{"compound": "O vacancy with added H near the interface of monoclinic HfO2(001) on amorphous SiO2", "system": "defect depth 0.7 Å from interface 1, host m-HfO2", "method": "r²SCAN", "remark": "one site in one model; the defect moves or rebonds away from this site; its rebonding leaves an atom further out short of a bond; includes a wider rearrangement of the stack; not checked against measurements", "dissociation energy for release of a free H atom, defect charge q = 0 in both initial and final states [eV]": 3.31, "dissociation energy for release of a free H atom, defect charge q = -1 in both initial and final states [eV]": 3.65, "binding energy (positive if bound) relative to a free H atom (Fermi level at the CBM of monoclinic HfO2) [eV]": 3.54}
{"compound": "hydroxylated monoclinic HfO2(-111), with 2.3 terminal OH, 2.3 bridging OH and 2.3 H2O per nm²", "system": "reaction O-H* + Zr(NMe2)4 → O-Zr(NMe2)3* + HNMe2 (first ligand exchange), 1.31 nm² cell", "method": "ωB97M-V//r²SCAN+rVV10", "remark": "not checked against measurements; includes a rearrangement after desorption; other bonds change too", "desorption energy E_des (gaseous product) [eV]": -0.19}
{"compound": "interstitial H near the interface of orthorhombic Hf0.5Zr0.5O2(100) on amorphous SiO2", "system": "1.8 Å into the amorphous SiO2 from interface 1, bonded to 1 O at charge +1, bonded to 1 Si at charge -1", "method": "HSE06", "remark": "one site in one model; its depth differs with its charge", "total spin magnetic moment (q = -1) [μ_B]": 0.00, "distance from the H atom to its nearest bonded neighbor, Si, in the -1 charge state [Å]": 1.479, "intrinsic atomic orbital charge, H atom, q = -1 [e]": -0.17}
{"compound": "amorphous In-Ga-Zn-O (In:Ga:Zn = 2:1:2)", "system": "Ga atom (bonded to 4 O; 3.25 Å from the defect) at an O vacancy (charge +2; the missing O was bonded to 1 In, 1 Ga and 1 Zn; nearest metals Ga at 1.9 Å, Zn at 2.0 Å, In at 2.6 Å, Ga at 3.3 Å and Ga at 3.3 Å)", "method": "LAK on r²SCAN geometries", "remark": "such values missed their lab check; a learned potential made the glass; includes a lasting rearrangement of the glass", "NQCC C_Q for Ga-71 [MHz]": 17.1}
{"compound": "atomic H adsorbed on Si-terminated IrSi(011) (axes b < a < c) precovered with 12.7 H per nm²", "system": "1.57 nm² cell", "method": "r²SCAN+rVV10//rev-vdW-DF2", "remark": "the same calculation in rev-vdW-DF2 missed its lab check on clean surfaces", "formation energy referenced to gas-phase H2 [eV]": -0.36, "change in adsorption energy relative to the clean surface (positive = weaker binding) [eV]": 0.17}
{"compound": "cubic Y2O3", "space_group": "Ia-3", "system": "Si on Y's site next to Zr on Y's site, charge 0, on the Y site with 6 O at 2.25 to 2.33 Å, atom: Si with 3 O at 1.70 to 1.71 Å and 3 Y at 2.91 to 3.02 Å, part of the defect", "method": "r²SCAN", "ground-state q_Bader(Si) [e]": 1.84}
{"compound": "m-ZrO2", "system": "C_O-Al_Zr, charge 0, spin 1/2, on the O site with 3 Zr at a mean 2.09 Å, about C1 symmetry, nucleus: Zr with 7 O at 2.06 to 2.29 Å and 1 C at 2.78 Å, 2.78 Å from the atom with the most spin", "method": "DD-PBE0 on HSE06 geometries", "remark": "this charge is never the stable one", "⁹¹Zr quadrupole coupling constant C_Q [MHz]": -27.3, "∫(ρ↑ − ρ↓) dV over the atom's Voronoi cell [electrons]": 0.044}
{"compound": "non-crystalline In-Zn oxide of metal composition In:Zn = 1:2", "system": "24 In atoms, undefected host, quenched structure no. 4", "method": "r²SCAN with semicore states", "remark": "such values missed their lab check, which had only other elements; a learned potential made the glass", "absolute indium-115 quadrupolar coupling C_Q averaged over all indium atoms [MHz]": 196, "mean abs(C_Q) of ¹¹⁵In (14 sites, In–O CN = 5) [MHz]": 185, "mean abs(C_Q) of ¹¹⁵In (10 sites, In–O CN = 6) [MHz]": 211}
{"compound": "rhombohedral gallium oxide (Ga2O3)", "space_group": "R-3c", "system": "corundum prototype, shear system (0001)[2-1-10], all other strains free to relax", "method": "r²SCAN", "remark": "not checked against measurements", "shear strain (engineering) at peak stress [%]": 15.1}
{"compound": "diamond-cubic Ge", "system": "Sb_Ge-Al_Ge, at the measured lattice, charge 0, atom: Al with 3 Ge at 2.43 Å and 1 Sb at 2.63 Å, part of the defect", "method": "PBEsol ΔSCF on r²SCAN geometries", "remark": "such values missed their lab check, which had only other elements; one k-point can split like atoms by about 0.3 eV", "Al 2p core-level binding energy shift relative to substitutional Al on the Ge site in charge state -1 [eV]": 0.41}
{"compound": "the gas-phase oxidative addition Rh(C2H4)2(acac) + HI → RhH(C2H4)2(acac)I", "system": "acac: acetylacetonate", "method": "PBE0-D3(BJ)//ωB97X-D3(BJ)", "remark": "the same calculation in ωB97M-V missed its lab check on activation energies; part of the path wasn't followed, so the barrier may be higher", "ΔH‡ (298 K, singlet path, vs. separated reactants) [kJ mol⁻¹]": -2.4}
{"compound": "NiSi2", "space_group": "Fm-3m", "system": "Cr migration by the vacancy mechanism, on Ni's site, paired with a vacancy of Ni", "method": "optB86b-vdW on r²SCAN geometries", "remark": "not checked against measurements; activation energies built on it missed their lab check", "3D migration barrier [eV]": 3.43, "highest saddle-point energy for solute jumps, relative to the most stable solute–vacancy pair [eV]": 3.43}
{"compound": "acidic hydrolytic cleavage of the Ge-Ge linkage in the Ge cluster model GeH2(OH)-GeH3 with aqueous H3O⁺", "system": "3 more waters included explicitly, 1 mol dm⁻³ etchant, proceeds directly with no adduct", "method": "ωB97M-V/SMD//B3LYP-D4", "remark": "this method missed its lab check; probably too high, as the hydronium must stay beside the bond; ωB97M-V's barriers for Ge and SiGe are far above those from measured etch rates", "gas-phase electronic term ΔE‡_gas of the Gibbs energy of activation at 25 °C [kJ mol⁻¹]": 224.8, "solvation part of ΔG_act (continuum model, T = 25 °C) [kJ mol⁻¹]": -94.8, "ΔZPE‡ at 25 °C [kJ mol⁻¹]": -2.0, "thermal enthalpy contribution to ΔG‡ at 25 °C [kJ mol⁻¹]": -2.7, "activation entropy term −TΔS‡ at 25 °C [kJ mol⁻¹]": 55.4}
{"compound": "bond-switching model of amorphous SiO2 at normal density", "system": "reaction Si-O + HCl → Si-Cl + H-O of one molecule with one Si-O bond, scission of a representative 1.62 Å bond, with 4 O around the attacked silicon and 2 Si subtending 127° at the leaving oxygen", "method": "r²SCAN+rVV10", "remark": "the glass is a bond-switching model", "calculated zone-center band gap of the bare supercell before adding the molecule [eV]": 6.28, "calculated zone-centre energy gap of the cell before the neighbouring molecule reacts [eV]": 5.91, "calculated zone-center band gap of the reacted supercell [eV]": 6.22}
{"compound": "aqueous [RuO2(C6H6O7)(H2O)]", "system": "trigonal bipyramidal, triplet, ligand bound by 1 alcohol O and 1 carboxyl O, protonated at carboxyl O ×2; ligand, in any protonation state: citrate", "method": "B3LYP-D4/C-PCM with no outer waters", "r(O–H) for the most positive H [Å]": 0.975, "zero-point energy [kJ mol⁻¹]": 426.3, "coordination number of Ru": 5}
{"compound": "O-vacancy defect with NH added, near the a-SiO2/a-InGaZnO4 heterointerface", "system": "at a depth of 1.3 Å in amorphous InGaZnO4 from interface 1", "method": "TASK", "remark": "one site in one model; a metastable level in HSE06; the glass itself may hold the carrier; the passivant doesn't stay bonded at the defect; the defect moves or rebonds away from this site; an unsure charge correction; the same calculation in HSE06 missed its lab check", "ε(+6/+5) − E_VBM, a-InGaZnO4 [eV]": 0.27}
{"compound": "hafnium zirconium oxide (HfZrO4)", "space_group": "Pc", "system": "Ti_Hf-Ga_Hf, polar orthorhombic phase, Hf and Zr in alternate (001) planes, charge 0, spin 1/2, about C1 symmetry, nucleus: O with 1 Ti at 1.85 Å and 1 Zr at 2.18 Å, with the most spin", "method": "r²SCAN on HSE06 geometries", "remark": "a lower, rearranged state exists; in a test radical the isotropic part was over 25% off the all-electron value", "¹⁷O hyperfine coupling (A_xx + A_yy + A_zz)/3 [MHz]": -73.6, "¹⁷O anisotropic hfi parameter (A∥ − a)/2 [MHz]": -76.9}
{"compound": "rock-salt MgO with 4 Y for Mg and 2 Mg vacancies in 16 formula units", "system": "lowest arrangement found, stress-free, space group C2, pseudocubic axes a ≤ b ≤ c", "method": "PBEsol on r²SCAN+rVV10 geometries", "remark": "this method missed its lab check", "high-frequency dielectric constant along a": 3.60, "high-frequency dielectric constant along b": 3.63, "optical permittivity ε_∞ along c": 3.63}
{"compound": "an O vacancy near the interface of amorphous SiO2 on β-Ga2O3(-201)", "system": "6.1 Å into the β-Ga2O3 from interface 1, at a site bonded to 4 Ga", "method": "HSE06", "remark": "one site in one model", "total spin magnetic moment (q = 0) [μ_B]": 0.00, "shortest Ga-Ga distance across the vacancy in charge state 0 [Å]": 2.70}
{"compound": "one hydrogen atom incorporated on the aluminum sublattice in the outermost plane of the aluminum-terminated (100) face of NiAl", "system": "H at the side of the vacancy, vacancy formation included", "method": "RPBE on rescaled rev-vdW-DF2 geometries", "remark": "the same calculation in rev-vdW-DF2 missed its lab check on pure metals; the clean slab may be magnetic; metastable, as the impurity lies lower away from the site", "H-for-Al substitution energy vs. ½ H2(g) and bulk Al [eV]": 0.84}
{"compound": "HBr adsorbed on fluorinated α-Al2O3(1-102), with 8.2 terminal F and 8.2 bridging F per nm²", "system": "coverage 0.82 per nm², intact", "method": "rev-vdW-DF2//r²SCAN+rVV10", "remark": "not checked against measurements; the surface is metastable, as it has a lower form", "adsorption energy (negative if bound) [eV]": -0.19}
{"compound": "Si0.5Ge0.5(100)-(2×1), with one Cl on each dimer atom", "system": "etch step (*Ge)(*Si)(*SiCl)GeCl + Cl(g) → (*Ge)(*SiCl)GeCl2 + *Si• (Cl• breaking the Ge-Si back bond, from the Ge side), at a site where one Ge atom starts bonded to Cl at 2.16, Si at 2.41, Si at 2.47, Ge at 2.44 Å, 1.22 nm² cell", "method": "HSE06-D3(BJ)//r²SCAN+rVV10", "remark": "this method missed its lab check on barriers; one random arrangement of the alloy; other bonds change too; semilocal DFT tends to lower or remove radicals' barriers; the saddle may be that of another motion", "barrier height above an intermediate [eV]": 0.51, "reverse barrier from an intermediate [eV]": 1.46, "effective barrier, defined as the largest rise from any state to a later state [eV]": 0.51}
{"compound": "metathesis reaction Sn(CH3)4 + BH3 → SnH(CH3)3 + BH2CH3 in the gas phase", "method": "r²SCAN-D4//ωB97X-D3(BJ)", "remark": "not checked against measurements", "ΔH‡ (298 K, singlet path, vs. separated reactants) [kJ mol⁻¹]": 5.4}
{"compound": "SiBr2/ScSi(010) (Sc/Si-terminated, axis convention c < a < b)", "method": "RPBE//rev-vdW-DF2", "remark": "the same calculation in rev-vdW-DF2 missed its lab check", "adsorption energy E_ads (negative = bound) [eV]": -2.56, "formation energy relative to HBr(g), SiH4(g) and H2(g) [eV]": -2.69}